When a (100)-oriented CrNa3O4 surface in I-42m, #121 (7.5 Å film) is calculated with r2SCAN meta-GGA, the ionization potential is 3.5 eV.
When a freestanding sheet of BiSbSeTe2 in R3m, #160 (3 layers) is calculated with rSCAN, the theoretical min. direct gap is 0.620 eV.
We ran DFT-LDA on the point defect In(Zr) in zirconium trisulphide (ZrS3) in P21/m, #11 (1 in 8) (remark: doubtful: it includes the strain energy of another functional's geometry) and found that its substitution energy is 5.3 eV.
We ran r2SCAN meta-GGA on cupric molybdate (CuMoO4) in C2/c, #15 and found that its strong-absorption onset (α = 10 μm⁻¹) is 2.518 eV, its reflectivity at 589 nm is 25.05 %, its index of refraction at 589 nm is 2.973, its absorption index k at 589 nm is 0.286, its index of refraction at 193 nm is 1.901 and its absorption index k at 193 nm is 0.895.
When the point defect As(Pd) in palladium (Pd) (1 in 27) is calculated with r2SCAN+SOC, the substitution energy is -1.2 eV.
When lutetium oxyselenide (Lu2O2Se) in P63/mmc, #194 is calculated with MACE-MPA-0 (machine-learned potential) (remark: without LO-TO splitting), the highest optical phonon frequency at Γ is 498 cm-1.
When TiSrSb2 in R-3m, #166 is calculated with WC (remark: doubtful: it includes the strain energy of another functional's geometry), the formation energy per atom is -0.7 eV/atom.
We ran PBE0 on SnSi11 in P31m and found that its theoretical largest eigenvalue gap in the neighborhood of the Fermi level is 1.730 eV and its theoretical highest occupied to lowest unoccupied eigenvalue gap is 1.730 eV.
We ran DFT-LDA on a neutral O vacancy (site 2 of 5) in CdSn7O8 in Pmm2 (32-atom cell) (remark: doubtful: the average over energy may be far from the value at the Fermi level itself, and can even change the other way) and found that its electronic density of states near the Fermi level (within about 0.4 eV) is 0.096 states/eV per atom.
When a (010)-oriented Sc6PAs5 surface in C2/m, #12 (5.7 Å film) is calculated with HISS (remark: doubtful: it includes the strain energy of another functional's geometry), the γ_surf is 1.6 J m-2.
When a (11-20) slab of indium sesquioxide (In2O3) in R-3, #148 (5.5 Å film) is calculated with DFT (PBEsol), the ionization potential is 6.6 eV. When In2O3 (Ia-3) is measured, the ionisation energy is 8.15 eV.
When a (101)-oriented Cd2GeSe4 surface in I-42m, #121 (10.5 Å film) is calculated with DFT (PBEsol), the electron affinity χ is 4.2 eV.
When the point defect Na(Sr) in Au4PdSr in P-6m2, #187 (1 in 6) is calculated with r2SCAN meta-GGA (remark: doubtful), the electronic density of states near the Fermi level (within about 0.4 eV) is 0.223 states/eV per atom.
When Li2NaTeF in P4/mmm, #123 is calculated with WC, the theoretical band-gap energy is 2.9 eV.
When LiNbO3-type zinc metatitanate is calculated with PET-MAD-S 1.6 (machine-learned potential), the mean atomic volume is 10 Å³ per atom.
We ran r2SCAN meta-GGA on Sn substituting for Si in β-ZrSi in Cmcm (1 in 12) and found that its lattice parameter a is 3.796 Å, its lattice parameter b is 10.03 Å, its unit-cell parameter c is 3.796 Å, its avg. dopant–NN distance (9 neighbors) is 2.830 Å and its relative change in volume per atom is 2.540 %.